Computed values

crystal & case & functional & remark & initial-state contribution to the O 1s binding energy shift from the average over O atoms in the defect-free film [eV] & O 1s binding energy shift in the initial-state approximation, relative to the same atom without the defect [eV] \\
\hline
a-InGaZnO4 model prepared by cooling at 270 K/ps & O atom (bonded to 1 In, 1 Ga and 1 Zn; 3.69 Å from the defect) at an O vacancy holding one H (charge +1; as H on metal; the missing O was bonded to 1 In, 1 Ga and 2 Zn; nearest metals Ga at 1.9 Å, Zn at 2.0 Å, In at 2.1 Å, Zn at 2.6 Å and Ga at 3.5 Å) & r²SCAN & not checked against measurements; a learned potential made the glass; without the cell's charged background, about 0.2 eV higher per unit of positive charge; with the core hole its sign may differ & -0.40 & 0.12 \\